According to B2GP-PLYP-D3(BJ)//ωB97X-D3(BJ), the gas-phase dissociative ionization e⁻ + nPr → CH3CH2CH⁺ (rearranged) + H + 2 e⁻ (parent molecule: propyl radical) (remark: not checked against measurements) has a thermodynamic threshold (T = 0 K) of 10.87 eV.

At the ωB97X-D3(BJ) (ωB97X-V for some structures) level, the gas-phase protolysis Ru(C2H5)Cp(CO)2 + HCl → Ru(C2H5)Cl(CO)2 + CpH shows an entropy of the singlet transition state relative to the separated reactants at 298 K and 1 bar of -138.4 J/(mol K) and a ZPE correction to the singlet barrier height measured from the isolated reactants of -2.3 kJ/mol.

At the ωB97X-D3(BJ) level, gaseous Sn(OMe)⁻ (triplet, anion of: methoxotin) shows an E_ZPE of 1.086 eV, a harmonic frequency of the softest vibrational mode of 92 cm^-1 and a max. harmonic vib. freq. of 2964 cm^-1.

At the r²SCAN level, an O atom (bonded to 1 In, 1 Ga and 2 Zn; 3.38 Å from the defect) at an O vacancy (charge +2; the missing O was bonded to 2 In and 2 Zn; nearest metals Zn at 2.3 Å, In at 2.4 Å, Zn at 2.5 Å, In at 2.6 Å and Zn at 3.0 Å) in amorphous In-Ga-Zn oxide (In:Ga:Zn = 5:1:6) (remark: such values missed their lab check; a learned potential made the glass; the sign means little, as η is near 1) shows a ¹⁷O quadrupolar coupling constant C_Q of -2.24 MHz and a quadrupolar asymmetry parameter ηQ of 0.90.

At the r²SCAN level, an In atom (neighbours O at 2.09, 2.14, 2.19, 2.19 and 2.64 Å; H at 1.85 Å; nearest metal In at 3.12 Å; 1.85 Å from the defect) at an O vacancy holding one H (charge +1; as H on metal; the missing O was bonded to 3 In; nearest metals In at 1.6 Å, In at 2.2 Å, In at 2.4 Å, In at 3.1 Å and In at 3.8 Å) in amorphous-phase In2O3 (remark: such values missed their lab check, which had only other elements; a learned potential made the glass; includes a lasting rearrangement of the glass) shows a ¹¹⁵In quadrupolar coupling constant C_Q of -210 MHz and a quadrupolar asymmetry parameter ηQ of 0.61.

According to optB88-vdW//r2SCAN+rVV10, the reaction Ru(EtCp)2 → Ru(EtCp)* + EtCp* (Ru(EtCp)2 = bis(ethylcyclopentadienyl)ruthenium) at a full inhibitor layer of ethanol (bound by EtOH → C2H5O* + ½ H2; 6.7 per nm²) on clean (110) surface of tungsten (1.48 nm² supercell) (remark: not checked against measurements; from a constrained structure, not a true saddle; the inhibitors move aside, over an unknown barrier) has an apparent activation energy relative to the separated reactants of 7.04 eV, an activation barrier from the adsorbed state of 7.87 eV and a transition-state destabilization by the inhibitor (positive if raised), inhibited minus uninhibited surface at their respective best sites of 9.80 eV.

At the PW6B95-D3(BJ)//ωB97X-D3(BJ) level, the gas-phase reaction HfI4 + C6H5OH → Hf(OC6H5)I3 + HI (second reactant: a molecular model of a phenolic hydroxyl; surface modeled: an oxidised carbon mask, or a resist) (remark: not checked against measurements) shows a Δ‡H at 298 K (singlet PES, referenced to separated reactants) of 13.9 kJ/mol.

According to r²SCAN, an O atom (bonded to 3 In and 1 Zn; 3.66 Å from the defect) at an O vacancy (charge 0; the missing O was bonded to 2 Ga and 3 Zn; nearest metals Zn at 1.7 Å, Ga at 1.7 Å, Ga at 2.3 Å, Zn at 2.4 Å and Zn at 2.5 Å) in amorphous InGaZnO4 of low density (5.53 g/cm³) (remark: such values missed their lab check; a learned potential made the glass; the sign means little, as η is near 1) has a ¹⁷O quadrupolar coupling constant C_Q of -3.11 MHz and a quadrupolar asymmetry parameter ηQ of 0.99.

At the ωB97M-V//ωB97X-D3(BJ) level, the gas-phase ion-pair formation e⁻ + InCl3(NMe3) → InCl2(NMe3)⁺ + Cl⁻ + e⁻ (remark: not checked against measurements) shows a thermodynamic threshold (T = 0 K) of 7.23 eV.

At the ωB97M-V/SMD//B3LYP-D4 level, the intermediate in the aqueous cleavage of the Si-O bond of Si(CH3)2(OH)-OSiH3 (a cluster model of a low-k organosilicate) by acid hydrolysis with H3O⁺ (3 further explicit waters, etchant at 1 mol/L, associative path; at this point: adduct) shows a Si–O(leaving group) Wiberg bond index of 0.37, a net atomic charge of the silicon centre from intrinsic atomic orbitals of 1.66 e and a partial charge on the leaving oxygen from intrinsic atomic orbital analysis of -0.83 e.

According to HISS, V_O near the a-Al2O3/a-InGa3Zn2O8 interface (2.6 Å from interface 1 in a-InGa3Zn2O8, coordinated by 1 Ga and 2 Zn, EF at the a-InGa3Zn2O8 VBM, chemical potential referenced to O2 molecules) (remark: one site in one model; not checked against measurements) has a formation energy of the +1 charge state of 1.16 eV and a formation energy of the 0 charge state of 3.78 eV.

According to GGA-PBEsol, Al (space group Fm-3m) (in shear on (001) along [110], other stresses relaxed) (remark: past the first instability in r2SCAN) has a true shear stress at a shear strain of 21% of 5.34 GPa, a true shear stress at a shear strain of 24.5% of 5.29 GPa and a true shear stress at a shear strain of 28% of 4.99 GPa.

At the ωB97M-V//r2SCAN+rVV10 level, tetrakis(ethylmethylamido)hafnium adsorbed on hydroxylated ZrO2(-111) in the monoclinic phase, with 4.5 bridging OH/nm² (1.33 nm² supercell) (remark: not checked against measurements; includes a rearrangement of the surface) shows an E_ads of the molecule (negative = bound) of -2.67 eV.

At the PBE0-D3(BJ) on r2SCAN+rVV10 geometries level, the reaction Al-O + HBr → Al-Br + H-O of one molecule with one Al-O bond in vitreous Al2O3 (single typical site: bond length 1.74 Å, Al under attack with 4 O neighbors, departing O with 3 Al neighbors and angles to the bond of 114° and 116°) (remark: a learned potential made the glass; the highest of 2 saddles; the attacked bond doesn't fully break; a higher saddle may lie on the way; the search may have missed a lower form) shows a theoretical HOMO–LUMO gap of the transition-state cell at Γ of 5.38 eV.

According to LAK + Landauer transport, W at the (10-12)[1-210] symmetric tilt grain boundary in hcp Ru (substituting for Ru, 2.92 solute atoms per nm²) (remark: the same calculation in r2SCAN missed its lab check on pure metals' clean boundaries; may not be converged) has a change in specific resistance relative to the clean grain boundary of 0 fΩ m², a specific resistance of 0.550 fΩ m², a mean reflection coefficient for electrons of 49.0 % and a Landauer conductance per unit area of 0.8909 ×10¹⁵ S/m².

According to r2SCAN+rVV10, a surface O atom (bonded to H and 2 Hf; donating an H bond to O; 0.6 Å below the surface's top heavy atom; one of 3 alike) of hydroxylated monoclinic HfO2(-111) surface (2.3 terminal OH/nm², 2.3 bridging OH/nm²) has a r(O-H) of 0.99 Å, a d_min(O–Hf) of 2.12 Å, a largest bonded O–Hf distance of 2.17 Å and a H···O distance of the donated hydrogen bond of 1.74 Å.